Simulation summary

Within r2SCAN, a dilute Si solute in Ta4AlC3 MAX phase (remark: it replaces Al; with a chemical potential of -0.16 eV for the replaced atom) is found to have a solution energy referenced to the solute's elemental chemical potential of 0.52 eV.

Within r2SCAN with HSE06 band edges, a native Th interstitial (Th_{i}) in orthorhombic Th2O(PO4)2 (Cmce, orthorhombic) is found to have an unpaired-spin count for q = +4 of 0.00, an unpaired-spin count for q = +2 of 0.00 and an unpaired-spin count for q = +1 of 1.

A Mg monovacancy (VMg) in orthorhombic ordered Mg0.5Zn0.5O (Pmc21, orthorhombic) (in the growth limit that most favours this defect) was studied in r2SCAN with HSE06 band edges, where its defect formation energy with E_F halfway between the VBM and CBM equals 3.62 eV.

V_{Ir}-mediated Zn_{Ir} diffusion in fcc Ir was studied in r2SCAN, where its E_m (3D) equals 2.43 eV, its highest transition-state energy among solute hops equals 0.54 eV, its Q (diffusion) equals 4.04 eV, its monovacancy formation energy equals 1.58 eV and its vacancy–solute binding energy (positive values indicate attraction) equals -0.03 eV.

Within HSE06, the orthorhombic Ca3MgTe4 (241) surface (Cmmm, orthorhombic) (outermost layer CaMgTe2 (out of Ca3MgTe4), subsurface Ca3MgTe4, from the bulk band edges) is found to have a CBM depth below vacuum of 2.94 eV.

the trigonal Mg2Pd3Cu (10-10) surface (P-3m1, trigonal) (outermost layer MgPd, subsurface PdCu) was studied in r2SCAN, where its perpendicular relaxation of the outermost magnesium atoms away from the slab's central plane equals 0.03 Å and its perpendicular relaxation of the outermost palladium atoms away from the slab's central plane equals -0.21 Å.

Within r2SCAN with HSE06 band edges, Cl incorporated on the O sublattice (ClO) in orthorhombic Ag2GeO3 (P212121, orthorhombic) (4a position with (x, y, z) = (0.15, 0.92, 0.96)) (remark: further charges may be stable) is found to have a (+1/0) donor level above the valence band of 1.23 eV and a (+1/0) donor level below the conduction band of 0.08 eV.

the orthorhombic LaSb2 (001) surface (Cmce, orthorhombic) (outermost layer Sb, subsurface La) was studied in r2SCAN+rVV10, where its scalar surface stress ½ Tr f (positive if tensile) equals 0.0 N/m.

Within r2SCAN, the (100) surface of LiNdTi2O6 (Pmc21) (ending in half a plane of LiO over O) is found to have a γ_surf of 1.24 J/m².

Within DD-RSH-CAM, Li on Mg's site in Bi2Mg4O9 (P-3c1) (site 4d at 1/3 2/3 0.31) is found to have a (+3/+2) triple donor level above the valence band of 0.71 eV, a (+3/+2) triple donor level below the conduction band of 3.29 eV, a (0/−1) acceptor level above the valence band of 2.08 eV and a (0/−1) acceptor level below the conduction band of 1.92 eV.

Within r2SCAN, a neutral Zn vacancy in chalcopyrite ZnSiAs2 (I-42d) (Zn-rich) is found to have a defect formation energy of 2.53 eV.

Interstitial O in Ag2SO3 (P21/c) (in the growth that favours it most) was studied in r2SCAN with HSE06 band edges (remark: further charges may be stable), where its charge-state +1 formation energy (E_F at the VB maximum) equals 0.10 eV and its charge-state 0 formation energy (E_F at the VB maximum) equals -0.09 eV.

Experimentally, SiO2 (phase not stated) has a mean surface energy of 0.307 J/m² (silica). the monoclinic SiO2 (010) surface (C2/m, monoclinic) (outermost layer O, subsurface 2 Si) was studied in r2SCAN, where its γ_surf equals 0.65 J/m².

the zincblende CdO (111) surface (outermost layer O, subsurface Cd) was studied in r2SCAN, where its electron work function equals 6.71 eV.

Within HSE06, the orthorhombic Ag2CdGeS4 (100) surface (Pna21, orthorhombic) (outermost layer AgCdS2, subsurface GeS, from the bulk band edges) is found to have a CBM depth below vacuum of 4.53 eV.

Within r2SCAN, the monoclinic In2Ti2O7 (010) surface (C2/m, monoclinic) (outermost layer In, subsurface 2 O, from the bulk band edges) is found to have an ionization energy of 7.33 eV.